DFT results

Crystal; Space group; System; Theory; Remark; Result
reaction RuCp2* → Ru(Cp)* + (Cp)* on Ru(0001) precovered with 1.3 (Cp) per nm²; -; slab area 1.59 × 10⁻¹⁴ cm² per cell; rev-vdW-DF2; "this method missed its lab check on clean surfaces' barriers; DFT didn't follow the whole path"; "forward activation barrier from the adsorbed reactant 1.30 eV; transition-state energy referenced to the vapor-phase reactant 0.59 eV"
beta-Si3N4 (0001) with 6.0 OH and 6.0 NH groups per nm²; -; reaction O-H* + Mo(NtBu)2(NMe2)2 → O-Mo(NtBu)(NHtBu)(NMe2)2* (Mo(NtBu)2(NMe2)2 = bis(tert-butylimido)bis(dimethylamido)molybdenum), 1.50 nm² of surface per supercell; optB88-vdW//r²SCAN+rVV10; "not checked against measurements; the slab has a lower form"; E(adsorbed products) − E(separated reactants) -1.41 eV
c-Si; -; ruthenium interstitial (Ru(i)), charge +1, spin 1/2, about D2d symmetry, nucleus: Si with 4 Si at 2.36 Å, 6.11 Å from the atom with the most spin, mean of 8 alike; r²SCAN on HSE06 geometries; the isotropic part lacks core polarization; "²⁹Si Fermi contact term -1.95 MHz; axial spin-dipolar term b of the ²⁹Si A-tensor (A∥ = a_iso + 2b) -0.75 MHz"
a-InGaO (In:Ga = 3:1); -; "H atom (of a hydroxyl; nearest O at 0.983 and 1.77 Å; its O has In at 2.10 Å (which has 4 O), In at 2.21 Å (6 O)) at interstitial H (charge -1; as a hydroxyl; nearest metals In at 2.6 Å, In at 2.8 Å, In at 2.8 Å, In at 2.9 Å and Ga at 3.0 Å)"; HSE06 on r²SCAN geometries; "such values missed their lab check, which had only other elements; a learned potential made the glass; the structure isn't a minimum in HSE06; it may ionize in a larger cell; metals trap two of the electrons, and in HSE06 such forms are almost never as stable as charge +1; includes a lasting rearrangement of the glass"; "²H quadrupolar coupling constant (C_Q) 0.237 MHz; electric-field-gradient (EFG) asymmetry η 0.06"
Os; P6_3/mmc; unsupported nanowire of diameter 1 nm with its axis along [0001], made, 24-atom repeat unit; RPBE on rescaled r²SCAN geometries; this method missed its lab check on elements' work functions; work function 4.75 eV
zinc-blende InP; -; lanthanum substituting for indium (La(In)), uncharged; PBEsol; from a small supercell, whose images affect the defect strongly; direction-independent on-site spring constant k of lanthanum 8.3 eV/Å²
wurtzite AlN; P63mc; vacancy of Al, charge -2, spin 1/2, about Cs symmetry, nucleus: Al with 4 N at 1.80 to 1.93 Å, 4.98 Å from the atom with the most spin, mean of 2 alike; HSE06; -; "²⁷Al nuclear quadrupole coupling constant (NQCC) -9.88 MHz; EFG asymmetry (V_xx − V_yy)/V_zz 0.17; net spin within the atom's Voronoi cell 0.001 electrons"
hydroxylated rutile SnO2(110), with 4.7 terminal OH and 4.7 bridging OH per nm²; -; band of the O-H stretch of weakly hydrogen-bonded OH bonded to Sn (6 modes per cell), computational cell 1.3 nm² in area; PBEsol; such values missed their lab check in r2SCAN+rVV10; intensity-weighted harmonic frequency ΣI_iω_i/ΣI_i 3569 1/cm
amorphous oxide with a metal composition of In:Ga:Zn = 1:2:1; -; Zn atom (bonded to 4 O at 1.98 to 2.03 Å), sample 3, generated by quenching, no defect introduced; HSE06 on r²SCAN geometries; "such values missed their lab check; a learned potential made the glass"; ⁶⁷Zn quadrupolar coupling constant C_Q 26.3 MHz
gaseous ZnMeF; -; name: fluoro(methyl)zinc; ωB97M-V//ωB97X-D3(BJ); -; energy change of the cation on relaxation from the neutral geometry -0.64 eV
reaction Ta((CH3)3CN)(N(CH3)2)3* → Ta((CH3)3CN)(CH3NCH2)(N(CH3)2)2* + H* on Al-terminated Al3Ta(110); -; -; harmonic transition-state theory on optB88-vdW//rev-vdW-DF2; "the same calculation in rev-vdW-DF2 missed its lab check on barriers; the barrier may be too low, as DFT didn't follow the whole path"; "log10(k_f/s⁻¹) at 200 °C 1.0; log10(k_f/s⁻¹) at 300 °C 3.0; log10(k_f/s⁻¹) at 400 °C 4.4; log10 of the reverse rate constant in s⁻¹ at 300 °C, per site at unit coverages 2.5; log₁₀ of the surface reaction probability per collision from the gas phase at 300 °C 0.0"
a-SiCN:H with 39 at.% H (modeled as Si36N22C28H54); -; reaction Si-CH3 + NH3 → Si-NH2 + CH4 of one molecule with one Si-CH3 bond, precursor complex at one representative site, r(Si–C) = 1.87 Å, first shell of attacked Si: 2 N + 2 C, of leaving C: 3 H + 1 Si, at 107°, 111° and 115° from the C–Si bond; r²SCAN+rVV10; "the glass is a bond-switching model; other bonds change too"; "distance between the attacked Si and the leaving C 1.88 angstrom; Si–N_mol distance at the attacked Si 3.02 angstrom; distance between the N of the molecule and the transferred H 1.02 angstrom; distance between the leaving C and the transferred H 3.55 angstrom"
Sn-substituted GaN (P63mc, Ga-site dopant fraction 2.08%, dopant density 9.2×10²⁰ cm⁻³); -; non-SOC calculation, ordered array of neutral impurities, host at its undoped r2SCAN lattice constants; TASK on r²SCAN geometries; the same calculation in HSE06 missed its lab check; calculated doping-induced band gap change between the host-like band edges -0.129 eV
bimolecular gas-phase insertion step SiCl2 + TaBr5 → Ta(SiBrCl2)Br4; -; -; PW6B95-D3(BJ)//ωB97X-D3(BJ); "the same calculation in ωB97M-V missed its lab check on transition metals' reaction enthalpies; the bond is only partly broken in the product"; Δ_rH(298 K) -128.0 kJ/mol
amorphous SiO2 with 4.1 OH per nm²; -; band of the torsion of OH bonded to Si (one mode per cell) at the reacting site before the step O-SiHCl2* + H2O → O-SiHCl(OH)* + HCl (earlier: SiHCl3 binds at O-H and loses Cl as HCl), 1.5 nm² cell; rev-vdW-DF2; "such values missed their lab check in r2SCAN+rVV10; one small patch, and a learned potential made the glass; less sure, as it couples to atoms that were held"; ω_harm 536 1/cm
antipolar Pbca phase of HfO2 with Sr substituted on 3.12% of the cation sites and 1.56% of the O sites vacant for charge compensation; -; epitaxial constraint: polar phase (111), biaxial strain -1%, orientation of lowest energy for this phase, 1 SQS, Hf31SrO63; r²SCAN+rVV10; not checked against measurements; ΔE relative to the polar Pca2_1 film -23.0 meV per formula unit